DFT results

AlN(0001), with OH on three in four of the top Al atoms and H2O on the rest, recoil ejection of N from the surface, kick along the outward normal to the N atom, which has 4 N-Al bonds to the surface and lies 2.87 Å below the highest atom, 1.00 nm² cell at 0 K, one trajectory after a recoil of 16.32 eV by r²SCAN molecular dynamics -> F_restoring on N at t = 41.99 fs 0.57 eV/Å, F_restoring on N at t = 52.49 fs 0.31 eV/Å, F_restoring on N at t = 62.86 fs 0.22 eV/Å, F_restoring on N at t = 74.76 fs 0.10 eV/Å, F_restoring on N at t = 85.64 fs 0.07 eV/Å